Simulation summary

[optB88-vdW//rev-vdW-DF2] reaction Ru(CH3)Cp(CO)2* → Ru(CH3)(CO)2* + (Cp)* on Ru(0001) precovered with 1.9 (Cp) per nm², 1.59 nm² cell (remark: the same calculation in rev-vdW-DF2 missed its lab check on clean surfaces' barriers; only an estimate, as no saddle converged): energy barrier for the surface reaction from the adsorbed initial state = 0.67 eV, transition-state level on the energy profile, with the gas-phase reactant as zero = -2.06 eV
[rev-vdW-DF2] CF3C(O)2CC(CF3)O(a) → CC(CF3)O(a) + CF3C(O)O(a) on the rhodium (100) surface (remark: this method missed its lab check): energy barrier for the surface reaction from the adsorbed initial state = 0.66 eV
[rev-vdW-DF2] the reaction Rh(CH2CHCH2)(CO)2* → Rh(CH2CCH2)(CO)2* + H* on Si-terminated MnP-type RhSi(011) (axes b < a < c) precovered with 3.8 CH2CHCH2 per nm², 1.58 nm² cell (remark: this method missed its lab check on clean surfaces' barriers; the layer has a lower arrangement that the search missed; the surface itself rearranges; the barrier may be too low, as DFT didn't follow the whole path): energy barrier for the surface reaction from the adsorbed initial state = 1.49 eV, transition-state energy relative to that on the clean surface, both referenced to the gas phase = 0.79 eV
[RPBE//rev-vdW-DF2] reaction Ti(CH3)Cp2* → TiCp2* + CH3* on Si/Ti-terminated C54-TiSi2(131) (axes a < b < c) (remark: an adsorbate's ring lies on the surface, and has nearly left its metal): energy barrier for the surface reaction from the adsorbed initial state = 0.57 eV
[RPBE//rev-vdW-DF2] the reaction Al(CH3)2Cl* → Al(CH3)Cl* + CH3* on Al/Ni-terminated NiAl(110) precovered with 3.0 (EtCp) per nm², 1.64 nm² cell (remark: it may split as it lands; the reactant is unbound in this method, so this means little): energy barrier for the surface reaction from the adsorbed initial state = 1.38 eV
[optB88-vdW//rev-vdW-DF2] dissociation of adsorbed SiI3N(C(CH3)(NCH(CH3)2))(CH(CH3)2) into adsorbed iPr-amd and adsorbed SiI3 on Co/Si-terminated CoSi2(110), iPr-amd: N,N'-diisopropylacetamidinate (remark: the same calculation in rev-vdW-DF2 missed its lab check; a lower, chelated state may have been missed): energy barrier for the surface reaction from the adsorbed initial state = 1.30 eV
[r²SCAN+rVV10//rev-vdW-DF2] reaction cyclo[C(CH3)(Si)CHCHCHCH]* → (MeCp)* + Si* on Si-terminated ZrSi2(021) (axes c < a < b) (remark: the same calculation in rev-vdW-DF2 missed its lab check): energy barrier for the surface reaction from the adsorbed initial state = 0.28 eV
[rev-vdW-DF2] *HCHO → *HCO + *H on CO*-precovered Ir(111), 7.8 CO* nm⁻², 1.03 nm² cell (remark: this method missed its lab check on clean surfaces' barriers; the layer rearranges into a higher form than its reference, and a lower one may exist; the saddle is mainly another motion than the bond's breaking): energy barrier for the surface reaction from the adsorbed initial state = 0.17 eV, E_a of the reverse step, with the products adsorbed apart as the reference = 0.73 eV
[r²SCAN+rVV10//rev-vdW-DF2] reaction Ti(CH3)(Cp)* → Ti(Cp)* + CH3* on Si/Ti-terminated Ti5Si3(0001) (remark: the same calculation in rev-vdW-DF2 missed its lab check; run without spin, with rev-vdW-DF2's change with spin added; the program warned about an electronic state): energy barrier for the surface reaction from the adsorbed initial state = 0.68 eV
[optB88-vdW//rev-vdW-DF2] loss of N(CH3)2 from adsorbed Al(N(CH3)2)Br2, giving AlBr2* + N(CH3)2* on Al-terminated D023-ZrAl3(110) (remark: the same calculation in rev-vdW-DF2 missed its lab check): energy barrier for the surface reaction from the adsorbed initial state = 0.80 eV, transition-state level on the energy profile, with the gas-phase reactant as zero = -1.96 eV
[RPBE//rev-vdW-DF2] surface reaction CH3CH(CH3)NH2* → CH3CH(CH3)NH* + H* over θ-CuAl2(101) (Al/Cu termination): energy barrier for the surface reaction from the adsorbed initial state = 1.17 eV, transition-state level on the energy profile, with the gas-phase reactant as zero = 0.66 eV
[optB88-vdW//rev-vdW-DF2] NbSi2(10-12) surface reaction CH4* → CH3* + H* (Si-terminated slab, 15.6 at./nm² of preadsorbed Si), 1.53 nm² cell (remark: the same calculation in rev-vdW-DF2 missed its lab check on clean surfaces' barriers; an adsorbed state may be short-lived; the layer has a lower arrangement that the search missed; the layer is metastable): energy barrier for the surface reaction from the adsorbed initial state = 2.03 eV
[optB88-vdW//rev-vdW-DF2] SiCl3N(CH3)2* dissociation to SiCl2N(CH3)2* and Cl* on NiSi(010) with mixed Ni/Si termination (indexed with b < a < c) (remark: the same calculation in rev-vdW-DF2 missed its lab check): energy barrier for the surface reaction from the adsorbed initial state = 0.29 eV, transition-state level on the energy profile, with the gas-phase reactant as zero = -0.51 eV
[RPBE//rev-vdW-DF2] the reaction RuCl2(CO)2* → RuCl2(CO)* + CO* on Al/Ru-terminated RuAl(110) (remark: an earlier saddle may be higher): energy barrier for the surface reaction from the adsorbed initial state = 0.24 eV
[RPBE//rev-vdW-DF2] reaction TiCpCl3* → Ti(cyclo[CCHCHCHCH])Cl3* + H* on Al-terminated γ-TiAl(110) precovered with 17.5 Al per nm², 1.37 nm² cell (remark: an adsorbed state may be short-lived; the barrier may be too low, as DFT didn't follow the whole path; the saddle is mainly another motion than the bond's breaking): energy barrier for the surface reaction from the adsorbed initial state = 1.23 eV
[RPBE//rev-vdW-DF2] step SiHCl3* → SiHCl2* + Cl* on EtCp-precovered CoSi(100) (Co/Si termination, 1.9 EtCp nm⁻²), 1.56 nm² cell (remark: it may split as it lands; DFT didn't follow the whole path; the reactant is unbound in this method, so this means little): energy barrier for the surface reaction from the adsorbed initial state = 0.38 eV
[rev-vdW-DF2] the reaction Al(CH2CHCH2)I2* → AlI2* + CH2CHCH2* on Al-terminated Ni2Al3(10-11) (remark: this method missed its lab check; the barrier may be too low, as DFT didn't follow the whole path): energy barrier for the surface reaction from the adsorbed initial state = 0.74 eV, transition-state level on the energy profile, with the gas-phase reactant as zero = -2.56 eV
[rev-vdW-DF2] bond-breaking step HCHO* → CH2* + O* on oxygen-precovered molybdenum (110), 10.7 O nm⁻², 1.12 nm² cell (remark: this method missed its lab check on clean surfaces' barriers; the layer has a lower arrangement that the search missed): energy barrier for the surface reaction from the adsorbed initial state = 0.87 eV, transition-state energy relative to that on the clean surface, both referenced to the gas phase = 0.83 eV
[optB88-vdW//rev-vdW-DF2] Al(CH3)F(a) → AlF(a) + CH3(a) on the platinum (111) surface (remark: the same calculation in rev-vdW-DF2 missed its lab check; a bond is so stretched that an adsorbate may be little more than its pieces; the top lies below the separated reactants or products): energy barrier for the surface reaction from the adsorbed initial state = -0.01 eV
[rev-vdW-DF2] reaction Hf(CH3O)(MeCp)2* → Hf(CH3O)(MeCp)* + (MeCp)* on Si-terminated HfSi(210) (axes b < c < a) (remark: this method missed its lab check; DFT didn't follow the whole path): energy barrier for the surface reaction from the adsorbed initial state = 0.64 eV
[RPBE//rev-vdW-DF2] CH3C(CH3)CH3* → CH3C(CH2)CH3* + H* on Hf/N-terminated HfN(100): energy barrier for the surface reaction from the adsorbed initial state = 1.46 eV
[r²SCAN+rVV10//rev-vdW-DF2] surface reaction cyclo[CH2CH2CH2CH2CH2CH2]* -> cyclo[CH2CH2CH2CH2CH2CH]* + H* on the (110) face of tetragonal MoSi2, Mo/Si-terminated (remark: the same calculation in rev-vdW-DF2 missed its lab check): energy barrier for the surface reaction from the adsorbed initial state = 1.14 eV, transition-state level on the energy profile, with the gas-phase reactant as zero = 0.42 eV
[optB88-vdW//rev-vdW-DF2] Cl transfer to the surface (TaCl5* → TaCl4* + Cl*) on the Si-terminated TaSi2(10-12) slab with a preadsorbed H layer of 13.8 atoms nm⁻², 1.53 nm² cell (remark: the same calculation in rev-vdW-DF2 missed its lab check on clean surfaces' barriers; the surface itself rearranges): energy barrier for the surface reaction from the adsorbed initial state = 0.94 eV
[RPBE//rev-vdW-DF2] reaction Si3H8* → SiH3SiH2* + SiH3* on Si-terminated PtSi(011) (axes b < a < c) precovered with 3.8 CH2CHCH2 per nm², 1.58 nm² cell (remark: the layer rearranges into a higher form than its reference, and a lower one may exist; a lower path, on which other bonds change too, may exist; the reactant is unbound in this method, so this means little): energy barrier for the surface reaction from the adsorbed initial state = 2.79 eV
[r²SCAN+rVV10//rev-vdW-DF2] dissociation of surface-bound cyclo[CH(SiI)CHCHCHCH] into cyclo[CH(Si)CHCHCHCH]* and I* on Mo5Si3(110) terminated by Si (remark: the same calculation in rev-vdW-DF2 missed its lab check; a bond is so stretched that an adsorbate may be little more than its pieces; the barrier may be far too high, as the path may not begin at the reactant's lowest pose): energy barrier for the surface reaction from the adsorbed initial state = 0.78 eV